Calculated properties

Task: estimate the LAK on r2SCAN geometries result for a Ga atom (bonded to 4 O; 2.67 Å from the defect) at an O vacancy holding two H (charge 0; as two H on metals; the missing O was bonded to 2 Ga and 1 Zn; nearest metals Ga at 1.7 Å, Ga at 1.9 Å, Zn at 2.0 Å, Ga at 3.0 Å and Ga at 3.2 Å) in amorphous Ga-Zn-O with Ga:Zn = 5:1 (remark: such values missed their lab check; a learned potential made the glass).
Answer: quadrupole coupling C_Q of ⁷¹Ga 17.4 MHz

Q: What does r2SCAN with semicore states give for a Ga atom (bonded to 4 O at 1.81 to 1.88 Å) in amorphous In-Ga-Zn oxide (In:Ga:Zn = 1:2:1) (defect-free, quenched sample 7) (remark: such values missed their lab check; a learned potential made the glass)?
A: The quadrupole coupling C_Q of ⁷¹Ga is 9.8 MHz.

Task: estimate the HSE06 on r2SCAN geometries result for a Ga atom (bonded to 4 O; 2.87 Å from the defect) at an O vacancy holding one H (charge +1; as H on metal; the missing O was bonded to 1 In and 2 Ga; nearest metals Ga at 1.6 Å, In at 2.3 Å, Ga at 2.7 Å, Ga at 2.9 Å and Ga at 3.2 Å) in amorphous In-Ga-O with In:Ga = 1:5 (remark: such values missed their lab check; a learned potential made the glass; includes a lasting rearrangement of the glass).
Answer: quadrupole coupling C_Q of ⁷¹Ga 26.5 MHz

Q: What does LAK on r2SCAN geometries give for a Ga atom (bonded to 4 O; 2.88 Å from the defect) at an O vacancy (charge 0; the missing O was bonded to 3 Ga; nearest metals Ga at 1.6 Å, Ga at 1.7 Å, Ga at 2.3 Å, Ga at 2.9 Å and Ga at 3.1 Å) in amorphous In-Ga oxide (In:Ga = 1:2) (remark: such values missed their lab check; a learned potential made the glass)?
A: The quadrupole coupling C_Q of ⁷¹Ga is -19.8 MHz.

Q: What does HSE06 on r2SCAN geometries give for a Ga atom (bonded to 5 O; 3.19 Å from the defect) at an O vacancy (charge 0; the missing O was bonded to 3 Ga; nearest metals Ga at 1.4 Å, Ga at 1.5 Å, Ga at 2.8 Å, Ga at 3.2 Å and Ga at 3.3 Å) in amorphous Ga2O3 (remark: such values missed their lab check; a learned potential made the glass; the sign means little, as η is near 1)?
A: The quadrupole coupling C_Q of ⁷¹Ga is -14.6 MHz.

Q: What does LAK on r2SCAN geometries give for a Ga atom (bonded to 4 O; 3.60 Å from the defect) at interstitial H (charge -1; as a hydroxyl; nearest metals Ga at 2.2 Å, Ga at 2.7 Å, Ga at 2.7 Å, Ga at 2.8 Å and In at 3.0 Å) in amorphous oxide with a metal composition of In:Ga:Zn = 1:4:1 (remark: such values missed their lab check; a learned potential made the glass; metals trap two of the electrons, and in HSE06 such forms are almost never as stable as charge +1; includes a lasting rearrangement of the glass; the sign means little, as η is near 1)?
A: The quadrupole coupling C_Q of ⁷¹Ga is 7.7 MHz.

Task: estimate the r2SCAN with semicore states result for a Ga atom (bonded to 4 O at 1.81 to 1.88 Å) (the lower in coupling of 2 such) in amorphous Ga-Zn-O with Ga:Zn = 1:2 (undefected host, quenched structure no. 3) (remark: such values missed their lab check; a learned potential made the glass).
Answer: quadrupole coupling C_Q of ⁷¹Ga -12.6 MHz

Q: What does LAK on r2SCAN geometries give for a Ga atom (bonded to 5 O at 1.87 to 2.07 Å) in amorphous In-Ga-Zn oxide (In:Ga:Zn = 4:1:1) (defect-free, quenched sample 6) (remark: such values missed their lab check; a learned potential made the glass)?
A: The quadrupole coupling C_Q of ⁷¹Ga is -17.9 MHz.

Task: estimate the HSE06 on r2SCAN geometries result for a Ga atom (bonded to 4 O; 3.91 Å from the defect) at interstitial H (charge -1; as H on metal; nearest metals Zn at 1.6 Å, Ga at 1.8 Å, Zn at 2.4 Å, Ga at 3.0 Å and Zn at 3.1 Å) in amorphous Ga-Zn-O with Ga:Zn = 1:1 (remark: such values missed their lab check; a learned potential made the glass; usually not the lowest form at this charge).
Answer: quadrupole coupling C_Q of ⁷¹Ga -8.0 MHz

Task: estimate the r²SCAN result for a Ga atom (bonded to 4 O; 3.56 Å from the defect) at an O vacancy holding one H (charge +1; as H on metal; the missing O was bonded to 3 Ga; nearest metals Ga at 1.6 Å, Ga at 2.2 Å, Ga at 2.7 Å, Zn at 3.2 Å and Ga at 3.5 Å) in amorphous Ga-Zn-O with Ga:Zn = 2:1 (remark: such values missed their lab check; a learned potential made the glass).
Answer: quadrupole coupling C_Q of ⁷¹Ga -9.4 MHz and field-gradient asymmetry η 0.70

Task: estimate the HSE06 on r2SCAN geometries result for a Ga atom (bonded to 4 O; 3.78 Å from the defect) at an O vacancy with one H 2.3 Å away (charge -1; as H on metal; the missing O was bonded to 1 Ga and 3 Zn; the metals nearest to the vacant site are Zn at 1.3 Å, Ga at 1.5 Å, Zn at 2.0 Å, Zn at 2.4 Å and Zn at 3.5 Å) in amorphous Ga-Zn-O with Ga:Zn = 1:5 (remark: such values missed their lab check; a learned potential made the glass; metals trap two of the electrons, and in HSE06 such forms are almost never as stable as charge +1; the sign means little, as η is near 1).
Answer: quadrupole coupling C_Q of ⁷¹Ga -14.4 MHz

Q: What does HSE06 on r2SCAN geometries give for a Ga atom (bonded to 4 O; 3.43 Å from the defect) at interstitial H (charge +1; as a hydroxyl; nearest metals Zn at 2.3 Å, Zn at 2.5 Å, Zn at 2.8 Å, Ga at 3.1 Å and Zn at 3.1 Å) in amorphous oxide with a metal composition of In:Ga:Zn = 3:1:2 (remark: such values missed their lab check; a learned potential made the glass)?
A: The quadrupole coupling C_Q of ⁷¹Ga is 13.8 MHz.

Task: estimate the HSE06 on r2SCAN geometries result for a Ga atom (neighbours O at 1.87, 1.89, 1.95 and 2.20 Å; H at 1.62 Å; nearest metal Zn at 3.03 Å; 1.62 Å from the defect) at an O vacancy holding one H (charge -1; as H on metal; the missing O was bonded to 1 In, 1 Ga and 2 Zn; nearest metals Ga at 1.8 Å, Zn at 1.8 Å, In at 2.4 Å, Zn at 2.4 Å and Ga at 2.6 Å) in amorphous oxide with a metal composition of In:Ga:Zn = 3:2:1 (remark: such values missed their lab check; a learned potential made the glass; it may ionize in a larger cell; metals trap two of the electrons, and in HSE06 such forms are almost never as stable as charge +1).
Answer: quadrupole coupling C_Q of ⁷¹Ga 10.6 MHz and field-gradient asymmetry η 0.65

Task: estimate the HSE06 on r2SCAN geometries result for a Ga atom (bonded to 4 O; 3.83 Å from the defect) at an O vacancy with one H 4.2 Å away (charge -1; as H on metal; the missing O was bonded to 4 Zn; the metals nearest to the vacant site are Zn at 1.5 Å, Zn at 1.7 Å, In at 2.1 Å, Zn at 2.7 Å and Zn at 3.3 Å) in amorphous In-Ga-Zn oxide (In:Ga:Zn = 1:1:4) (remark: such values missed their lab check; a learned potential made the glass; it may ionize in a larger cell; metals trap two of the electrons, and in HSE06 such forms are almost never as stable as charge +1).
Answer: quadrupole coupling C_Q of ⁷¹Ga -14.9 MHz

Task: estimate the LAK on r2SCAN geometries result for a Ga atom (bonded to 5 O; to 4 O without the defect; 3.54 Å from the defect) at an O vacancy with one H 2.6 Å away (charge -1; as H on metal; the missing O was bonded to 3 In and 1 Ga; the metals nearest to the vacant site are In at 1.7 Å, Ga at 2.2 Å, In at 2.2 Å, Ga at 2.5 Å and Ga at 3.5 Å) in amorphous In-Ga-O with In:Ga = 2:1 (remark: such values missed their lab check; a learned potential made the glass; metals trap two of the electrons, and in HSE06 such forms are almost never as stable as charge +1).
Answer: quadrupole coupling C_Q of ⁷¹Ga -17.6 MHz

Task: estimate the r²SCAN result for a Ga atom (with a share of the trapped electrons; neighbours O at 1.83, 1.86 and 1.94 Å; nearest metal Ga at 2.39 Å; 1.69 Å from the defect) at an O vacancy (charge 0; the missing O was bonded to 2 Ga and 1 Zn; nearest metals Ga at 1.7 Å, Ga at 1.7 Å, Zn at 2.8 Å, Ga at 3.2 Å and Ga at 3.3 Å) in amorphous oxide with a metal composition of In:Ga:Zn = 1:3:2 (remark: such values missed their lab check; a learned potential made the glass; the sign means little, as η is near 1).
Answer: quadrupole coupling C_Q of ⁷¹Ga 17.6 MHz and field-gradient asymmetry η 0.94

Q: What does LAK on r2SCAN geometries give for a Ga atom (with a share of the trapped electrons; neighbours O at 1.90, 1.92 and 1.96 Å; nearest metal Zn at 2.43 Å; 3.41 Å from the defect) at interstitial H (charge -1; as a hydroxyl; nearest metals Ga at 2.5 Å, Zn at 2.5 Å, In at 3.0 Å, In at 3.0 Å and Ga at 3.0 Å) in amorphous oxide with a metal composition of In:Ga:Zn = 1:3:6 (remark: such values missed their lab check; a learned potential made the glass; it may ionize in a larger cell; metals trap two of the electrons, and in HSE06 such forms are almost never as stable as charge +1; the sign means little, as η is near 1)?
A: The quadrupole coupling C_Q of ⁷¹Ga is 18.3 MHz and the field-gradient asymmetry η is 0.99.

Task: estimate the r2SCAN with semicore states result for a Ga atom (bonded to 5 O at 1.86 to 2.02 Å) in amorphous In-Ga-Zn oxide (In:Ga:Zn = 2:3:1) (defect-free, quenched sample 4) (remark: such values missed their lab check; a learned potential made the glass).
Answer: quadrupole coupling C_Q of ⁷¹Ga 9.3 MHz

Q: What does LAK on r2SCAN geometries give for a Ga atom (bonded to 4 O at 1.86 to 1.88 Å) in amorphous oxide with a metal composition of In:Ga:Zn = 2:1:3 (undefected host, quenched structure no. 6) (remark: such values missed their lab check; a learned potential made the glass)?
A: The quadrupole coupling C_Q of ⁷¹Ga is 10.0 MHz.

Q: What does HSE06 on r2SCAN geometries give for a Ga atom (bonded to 4 O; 3.98 Å from the defect) at interstitial H (charge -1; as H on metal; nearest metals Zn at 1.6 Å, In at 1.9 Å, In at 3.0 Å, In at 3.4 Å and In at 3.5 Å) in amorphous In-Ga-Zn oxide (In:Ga:Zn = 3:1:1) (remark: such values missed their lab check; a learned potential made the glass; usually not the lowest form at this charge)?
A: The quadrupole coupling C_Q of ⁷¹Ga is 10.5 MHz.

Q: What does HSE06 on r2SCAN geometries give for a Ga atom (bonded to 4 O; 3.15 Å from the defect) at an O vacancy (charge +2; the missing O was bonded to 2 In and 1 Ga; nearest metals In at 2.1 Å, In at 2.7 Å, Ga at 3.0 Å, Ga at 3.0 Å and Ga at 3.2 Å) in amorphous In-Ga-O with In:Ga = 1:1 (remark: such values missed their lab check; a learned potential made the glass; includes a lasting rearrangement of the glass)?
A: The quadrupole coupling C_Q of ⁷¹Ga is 13.5 MHz.

Task: estimate the HSE06 on r2SCAN geometries result for a Ga atom (with a share of the trapped electrons; neighbours O at 1.86, 1.88 and 1.89 Å; nearest metal In at 2.74 Å; 1.31 Å from the defect) at an O vacancy with one H 3.6 Å away (charge -1; as H on metal; the missing O was bonded to 3 In and 1 Ga; the metals nearest to the vacant site are Ga at 1.3 Å, In at 1.7 Å, In at 2.6 Å, In at 2.6 Å and In at 3.7 Å) in amorphous In-Ga-O with In:Ga = 3:1 (remark: such values missed their lab check; a learned potential made the glass; metals trap two of the electrons, and in HSE06 such forms are almost never as stable as charge +1).
Answer: quadrupole coupling C_Q of ⁷¹Ga 36.4 MHz and field-gradient asymmetry η 0.34